Calculated properties

| Compound | Symmetry | System | Functional | Remark | Result |
|---|---|---|---|---|---|
| alpha-aluminium oxide | - | Rh at the Al position (RhAl), charge +2, spin 1, about C1 symmetry, nucleus: Rh with 6 O at 1.84 to 1.98 Å, part of the defect and with the most spin | HSE06 | transition-metal guests' couplings missed their lab check; the orbital term is left out, and may be large | isotropic hyperfine constant a_iso of rhodium-103 37.2 MHz; anisotropic ¹⁰³Rh hyperfine constant b (A∥ = a + 2b) -10.8 MHz |
| free-standing (100) slab of tetragonal (P42/nmc) ZrO2 with 8 cation layers | - | indexed on a 3.6 × 3.6 × 5.2 Å cell, with 5 H2O taken up on each face per 37 Å² cell | one-shot HSE06 on r2SCAN+rVV10 orbitals and geometries | not checked against measurements; it may have no barrier to the lower form; only metastable | E_form from bulk monoclinic P21/c and free molecular H2O at 0 K -67.1 meV per cation |
| gas-phase oxygen transfer Cu(acac) + N2O → CuO(acac) + N2 | - | acac: acetylacetonate | ωB97M-V on a saddle from the learned potential OrbMol-v2 | not checked against measurements; DFT didn't confirm this saddle; a far lower saddle may exist | singlet transition-state energy without ZPE relative to the free reactants 124.0 kJ/mol |
| CoSi (cobalt monosilicide) | P213, No. 198 | Br interstitial defect (Br_i), most stable site, Br next to 3 Co and 3 Si, host Co displaced off the lattice sites, Br taken from Br2 gas | RPBE on rescaled r2SCAN geometries | not checked against measurements; the small cell strains the interstitial, raising its energy | solution energy E_sol excluding zero-point energy 10.26 eV; impurity solution energy after r2SCAN zero-point correction 10.29 eV |
| amorphous multicomponent oxide with In, Ga and Zn cations in a mole ratio of 1:3:6 | - | O atom (neighbours Zn at 1.86 Å (which has 4 O), Zn at 1.87 Å (4 O), Zn at 1.93 Å (4 O)), defect-free, quenched sample 8, 1 eV broadening, energy scale calibrated to ZnO's measured peak | r2SCAN with a full core hole | not checked against measurements; a learned potential made the glass | O K-edge σ_abs at peak 1 of 3 1.10 Mb; maximum cross-section σ_max of O K-edge absorption peak 2 of 3 0.67 Mb; peak absorption cross section σ_peak at the oxygen K edge (3rd peak out of 3) 0.52 Mb |
| Al(N(CH3)2)3I adsorbed on Al/Cu-terminated η2-CuAl(001) (axes b < c < a) | - | - | rev-vdW-DF2 | - | q_ads (Bader) -1.11 e; adsorbate-induced work function change, one adsorbate per 1.48 nm² -0.34 eV; largest harmonic frequency of the adsorbed species 3062 cm-1 |
| Rh(cod)Cp adsorbed on Rh(111) precovered with 7.6 CO per nm² | - | 1.57 nm² cell, cod: 1,5-cyclooctadiene | rev-vdW-DF2 | - | shortest C-Rh distance (adsorbate C, surface Rh) 2.15 angstrom; longest intra-adsorbate Rh-C bond length 2.42 angstrom; max. C-C bond length (adsorbate) 1.54 angstrom |
| reaction of adsorbed Si2H6 with adsorbed F to give adsorbed SiH3SiH2 and adsorbed HF on Mo(321) pre-covered with 10.8 F atoms per nm² | - | 1.11 nm² cell | harmonic transition-state theory on r2SCAN+rVV10//rev-vdW-DF2 | the same calculation in rev-vdW-DF2 missed its lab check on clean surfaces' barriers; an adsorbate has partly split; an adsorbed state may be short-lived; it may split as it lands; the barrier may be far too high, as the path may not begin at the reactant's lowest pose | log₁₀(k_1/s⁻¹), forward step, per site with θ = 1 for each adsorbed reactant, T = 200 °C -12.1; log₁₀(k_1/s⁻¹), forward step, per site with θ = 1 for each adsorbed reactant, T = 300 °C -7.2; log₁₀(k_1/s⁻¹), forward step, per site with θ = 1 for each adsorbed reactant, T = 400 °C -3.8 |
| RhCl3 on Al/Rh-terminated RhAl(110) with 7.9 preadsorbed CH3 per nm² | - | 1.01 nm² cell | r2SCAN+rVV10//rev-vdW-DF2 | the same calculation in rev-vdW-DF2 missed its lab check on clean surfaces; an adsorbed state may be short-lived | energy of adsorption (negative = exothermic) -2.61 eV |
| bilayer of α-In2Se3-type In2Te3 (fourfold side down) in AbBcA AcCbA stacking | - | sites lettered from the bottom, anions in capitals | r2SCAN+rVV10 | not checked against measurements; rough, as the gap is nearly or fully closed; a layer's own planes slip at some shifts, so it may keep its form only by symmetry | E − E(AbBcA BaAcB) 110.02 meV per unit cell; interlayer spacing d (between the facing atomic planes) 4.225 angstrom; ΔV (top vacuum − bottom vacuum) -1863.2 mV |
| gaseous SiH(vinyl) | - | name: hydrido(vinyl)silicon | binary-encounter-Bethe (BEB) theory on G0W0 levels//ωB97X-D3(BJ) | not checked against measurements | total electron ionization cross section at 70 eV 9.55 Å²; total electron ionization cross section at 100 eV 8.93 Å²; total electron ionization cross section at 200 eV 6.71 Å²; total electron ionization cross section at 500 eV 3.77 Å²; total electron ionization cross section at 1000 eV 2.25 Å² |
| amorphous Ga-Zn oxide (Ga:Zn = 2:1) | - | O atom (of a hydroxyl; neighbours Ga at 1.92 Å (which has 4 O), Zn at 2.04 Å (4 O), Zn at 2.43 Å (5 O); H at 0.992 Å; 0.99 Å from the defect) at interstitial H (charge -1; as a hydroxyl; nearest metals Zn at 2.3 Å, Ga at 2.4 Å, Ga at 2.5 Å, Ga at 2.7 Å and Ga at 2.8 Å) | LAK on r2SCAN geometries | such values missed their lab check; a learned potential made the glass; metals trap two of the electrons; includes a lasting rearrangement of the glass | ¹⁷O NMR quadrupolar coupling parameter C_Q 5.81 MHz; asymmetry η_Q of the quadrupole coupling tensor 0.52 |
| adsorbed Mg_4 cluster on the clean (001) surface of C54-type TiSi2 | - | unreacted with the surface | r2SCAN+rVV10 | this method missed its lab check; rests on an intact structure that is metastable against reacting with the surface; the thin slab distorts; the surface is metastable, as it has a lower form | heaped or upright form energy, taken relative to the flat-lying form 1.07 eV |
| amorphous InGaO_x (In/Ga = 1/2) | - | Ga atom (with a share of the trapped electrons; neighbours O at 1.83, 1.90 and 1.96 Å; nearest metal Ga at 2.41 Å; 2.01 Å from the defect) at an O vacancy (charge 0; the missing O was bonded to 3 Ga; nearest metals Ga at 1.6 Å, Ga at 2.0 Å, Ga at 2.1 Å, In at 3.3 Å and Ga at 3.4 Å) | r2SCAN ΔSCF | not checked against measurements; a learned potential made the glass; includes a lasting rearrangement of the glass | ΔE_B(Ga 2p) with respect to the pristine-film Ga average -0.77 eV |
| amorphous multicomponent oxide with In, Ga and Zn cations in a mole ratio of 4:1:1 | - | Ga atom (bonded to 4 O; 3.20 Å from the defect) at an O vacancy holding one H (charge +1; as H on metal; the missing O was bonded to 2 In, 1 Ga and 1 Zn; nearest metals Ga at 1.6 Å, Zn at 2.1 Å, In at 2.4 Å, In at 2.5 Å and Ga at 3.2 Å) | HSE06 on r2SCAN geometries | such values missed their lab check; a learned potential made the glass | C_Q(⁷¹Ga) 18.1 MHz |
| β-gallia | - | Zr-vacancy pair (ZrGa–VO), on the Ga site with 6 O neighbours at a mean 2.00 Å and the O site with 3 Ga neighbours at a mean 1.87 Å, net spin 1 μB at charge +2 and 0 μB at charge +1, in a metastable form at charge +2 | r2SCAN + one-dimensional multiphonon theory with HSE06 coupling | one charge is never the lowest (negative U); the pair isn't bound at some charges; other routes probably dominate; such values missed their lab check badly, and real capture can be far faster | direct NMP electron capture cross section, 300 K, charge state +2 1.1e-14 cm² |
| rock-salt AlN co-doped with 2.08 at.% Li and 4.17 at.% Ti (cation basis) | - | stress-free, one quasi-random Al45Ti2LiN48 cell | r2SCAN+rVV10 | - | average Bader charge of Al 2.54 e; average Bader charge of Li 0.88 e; average Bader charge of Ti 2.11 e; average Bader charge of N -2.49 e |
| clean Si(001)-2x1 | - | reaction B2H6(g) → BH3* + BH3* (dissociative adsorption; the two halves go to opposite ends of two neighbouring dimers) at whichever two nearby dimer atoms give the lowest path (bare Si and bare Si), 2.36 nm² cell | rev-vdW-DF2//r2SCAN+rVV10 | not checked against measurements | reaction energy from separated reactants to product -1.20 eV |
| COOH adsorbed on ethylbenzene-precovered Ru(10-15) (1.8 PhEt/nm²) | - | 1.69 nm² cell, PhEt: ethylbenzene | rev-vdW-DF2 | this method missed its lab check on clean surfaces | ΔE_f (vs. H2O(g), CH4(g), H2(g)) 0.73 eV |
| Cu at the coincidence interface of Ir(111) with bcc Ta(110) | - | one solute atom per 0.77 nm², matched at 6:5 surface cells, rotated by 19.5°, Ta strained by 0.8% and -1.3% | RPBE | the same calculation in r2SCAN missed its lab check; an idealized interface, with no sites tried inside the Ta; the conductor would break within itself first | Rice-Wang change in cleavage work per impurity atom (negative when embrittling), impurity left on the Ir side of the cleaved interface -0.21 eV |
| MoI4···SiCl3 pre-reaction complex for gas-phase abstraction leading to MoI3 + SiCl3I | - | quartet | r2SCAN-D4//ωB97X-D3(BJ) | not checked against measurements | 298 K enthalpy referenced to the isolated reactants -44.3 kJ/mol |
| decomposition of NH3* to NH2* + H* over Al/Co-terminated CoAl(110) in the presence of coadsorbed AlCl (6.6 nm⁻²) | - | 0.91 nm² cell | harmonic transition-state theory on r2SCAN+rVV10//rev-vdW-DF2 | the same calculation in rev-vdW-DF2 missed its lab check on clean surfaces' barriers; the slab's lower magnetic state isn't used | log10 of the forward rate constant in s⁻¹ at 200 °C 2.9; log10 of the forward rate constant in s⁻¹ at 300 °C 4.5; log10 of the forward rate constant in s⁻¹ at 400 °C 5.7; log₁₀(k_−1/s⁻¹), reverse step, per site with θ = 1 for each reacting adsorbate, T = 300 °C 1.2 |
| the gas-phase dissociative ionization e⁻ + Rh(NMe2) → Rh + NMe2⁺ (rearranged) + 2 e⁻ | - | - | ωB97M-V//ωB97X-D3(BJ) | not checked against measurements; a ground state's spin is unsure; an atom's spin-orbit lowering may be too small | 0 K thermochemical threshold energy 8.06 eV |
| amorphous SiO2 surface with 4.1 OH groups per nm² | - | band of the O-H stretch of hydrogen-bonded OH bonded to Hf and Si (one mode per cell) at the reacting site before the step O-H* + O-HfBr3* → (O)2HfBr2* + HBr (earlier: HfBr4 binds at O-H and loses Br as HBr), 1.5 nm² cell | PBEsol | such values missed their lab check in r2SCAN+rVV10; one small patch, and a learned potential made the glass | harmonic wavenumber 3283 cm-1 |
| precursor complex for the gas-phase RhCl(CO)2 + SiHCl → Rh(SiHCl2)(CO)2 insertion | - | singlet | PW6B95-D3(BJ)//ωB97X-D3(BJ) | not checked against measurements | 298 K enthalpy referenced to the isolated reactants -208.4 kJ/mol |
| amorphous InGaO_x (In/Ga = 1/5) | - | O atom (bonded to 3 Ga; 3.69 Å from the defect) at interstitial H (charge -1; as a hydroxyl; nearest metals Ga at 2.5 Å, Ga at 2.5 Å, Ga at 2.6 Å, Ga at 2.6 Å and Ga at 3.0 Å) | r²SCAN | not checked against measurements; a learned potential made the glass; metals trap two of the electrons, and in HSE06 such forms are almost never as stable as charge +1; without the cell's charged background, about 0.2 eV higher per unit of positive charge; with the core hole its sign may differ | initial-state chemical shift of the O 1s binding energy from its mean in the defect-free film -0.32 eV; initial-state O 1s core-level binding energy shift relative to the same atom in the defect-free structure 0.03 eV |
| VAl3 | I4/mmm | D022 structure, in shear on (010) along [100], other stresses relaxed | RPBE | - | τ_true at shear strain γ = 21% 20.4 GPa; τ_true at shear strain γ = 24.5% 20.9 GPa; τ_true at shear strain γ = 28% 20.5 GPa |
| abstraction reaction TiCl4 + GeH3 → TiCl3 + GeH3Cl in the gas phase | - | - | PW6B95-D3(BJ)//ωB97X-D3(BJ) | the same calculation in ωB97M-V missed its lab check on transition metals' reaction enthalpies | molar reaction enthalpy Δ_rH at T = 298 K -48.0 kJ/mol |
| amorphous In-Ga-Zn oxide (In:Ga:Zn = 3:2:1) | - | O atom (bonded to 1 In, 1 Ga and 1 Zn at 1.81 to 2.13 Å), defect-free, quenched sample 7 | r²SCAN | such values missed their lab check; a learned potential made the glass | ¹⁷O NMR quadrupolar coupling parameter C_Q 4.87 MHz; asymmetry η_Q of the quadrupole coupling tensor 0.85 |
| shorted Pt(111)/w-Al0.67Sc0.33N(0001)/Pd(111) stack, listed bottom/film/top | - | 8 cation planes thick, ordered alloy with zigzag chains of the rarer cation, fcc Pt and fcc Pd strained to fit the film, abrupt single-domain model, polarized away from the top interface, planes counted from the interface that the polarization points away from | r2SCAN+rVV10 | not checked against measurements | Fermi-level density of states of cation layer 7 0.0099 per eV per cation; Fermi-level density of states of cation layer 8 0.018 per eV per cation |
| reaction Co(tmeda)Cl2* + H* → Co(tmeda)Cl* + HCl* on Co/Si-terminated CoSi2(110) | - | tmeda: tetramethylethylenediamine | rev-vdW-DF2 | this method puts whole depositions too far uphill | reaction energy with each species adsorbed separately 0.44 eV |
| Be+Zr co-substituted AlN in the zinc blende structure (cation site fractions: Be 16.7%, Zr 16.7%) | - | stress-free, one quasi-random Al32Be8Zr8N48 cell | r²SCAN | not checked against measurements | a 4.420 angstrom |